Q: What does hybrid DFT (HSE06) give for Cr_Sn^× in SnCr2ZnO6 in R3 (40-atom host supercell)?
A: The mean outward relaxation of the nearest neighbours around the defect is -0.120 Å and the largest atomic shift in the host crystal is 0.179 Å.

Task: estimate the DFT (PBEsol) result for V_Al^× (site 1 of 2) in Al3Ni2U in Cmmm (36-atom host supercell).
Answer: mean outward relaxation of the nearest neighbours around the defect -0.133 Å and largest atomic shift in the host crystal 0.316 Å

Task: estimate the hybrid DFT (HSE06) result for V_Te^× (next to 3 Pb and 3 Sr) in Pb2SrTe3 in P-3m1 (24-atom host supercell).
Answer: mean outward relaxation of the nearest neighbours around the defect -0.086 Å and largest atomic shift in the host crystal 0.333 Å

Q: What does hybrid DFT (HSE06) give for V_Te^× (3-fold site) in NiBa2Te4O10Cl2 in P-1 (38-atom host supercell)?
A: The mean outward relaxation of the nearest neighbours around the defect is 0.363 Å and the largest atomic shift in the host crystal is 1.048 Å.

Q: What does DFT (PBEsol) give for a neutral S-on-Sn antisite in TiSnS4 in P2221 (24-atom cell)?
A: The mean outward relaxation of the nearest neighbours around the defect is 0.448 Å and the largest atomic shift in the host crystal is 1.101 Å.

Q: What does hybrid DFT (HSE06) give for Ga_I^× (next to 2 Ga, 3 K and 1 Na) in GaNaK2I4 in P2/m (32-atom host supercell)?
A: The mean outward relaxation of the nearest neighbours around the defect is -0.096 Å and the largest atomic shift in the host crystal is 0.525 Å.

Task: estimate the DFT (r2SCAN) result for V_P^× in Pt5ScP in P4/mmm (28-atom host supercell).
Answer: mean outward relaxation of the nearest neighbours around the defect -0.030 Å and largest atomic shift in the host crystal 0.041 Å

Task: estimate the r2SCAN+D3(BJ) result for Te_Sn^× in tin ditelluride (SnTe2) in P-3m1 (27-atom host supercell) (remark: doubtful: the cell, or its vacuum, may be too small for this result).
Answer: mean outward relaxation of the nearest neighbours around the defect 0.140 Å and largest atomic shift in the host crystal 0.257 Å

Task: estimate the DFT (r2SCAN) result for V_La^× in AgLa2Si3 in P-6m2 (24-atom host supercell).
Answer: mean outward relaxation of the nearest neighbours around the defect 0.002 Å and largest atomic shift in the host crystal 0.088 Å

Q: What does DFT (r2SCAN) give for V_Se^× in TaTl2KSe4 in I-42m (32-atom host supercell)?
A: The mean outward relaxation of the nearest neighbours around the defect is 0.279 Å and the largest atomic shift in the host crystal is 0.509 Å.

Q: What does DFT (r2SCAN) give for V_Te^× in CsTe2O6 in Fd-3m (36-atom host supercell)?
A: The mean outward relaxation of the nearest neighbours around the defect is 0.153 Å and the largest atomic shift in the host crystal is 0.412 Å.

Task: estimate the DFT (r2SCAN) result for V_Nb^× in PtNbB in Cmcm (30-atom host supercell).
Answer: mean outward relaxation of the nearest neighbours around the defect -0.032 Å and largest atomic shift in the host crystal 0.247 Å

Task: estimate the DFT (r2SCAN) result for a neutral Ga vacancy (site 5 of 8) in Ga8PAs4Sb3 in R3m (48-atom cell).
Answer: mean outward relaxation of the nearest neighbours around the defect -0.361 Å and largest atomic shift in the host crystal 0.381 Å

Q: What does DFT (r2SCAN) give for a neutral Ge vacancy in Cu5Ge in R32 (24-atom cell)?
A: The mean outward relaxation of the nearest neighbours around the defect is -0.043 Å and the largest atomic shift in the host crystal is 0.059 Å.

Q: What does DFT (r2SCAN) give for V_Te^× (site 1 of 4) in Hg3Cd4Se3Te4 in Cm (42-atom host supercell)?
A: The mean outward relaxation of the nearest neighbours around the defect is -0.411 Å and the largest atomic shift in the host crystal is 1.043 Å.

Task: estimate the DFT (PBEsol) result for V_H^× (site 2 of 2) in GdH2O2Cl in P21/m (24-atom host supercell).
Answer: mean outward relaxation of the nearest neighbours around the defect 0.185 Å and largest atomic shift in the host crystal 0.185 Å